1. ScFeIr [Imma]: r2SCAN meta-GGA E_f -0.67 eV/atom
2. SrMg11Zn12Se24 [Pm]: HSEsol E_f -1.14 eV/atom
3. Nb2AlB6 [P6/mmm]: GGA-PBEsol E_f -0.54 eV/atom
4. hcp nickel [P63/mmc]: r2SCAN meta-GGA E_f 0.05 eV/atom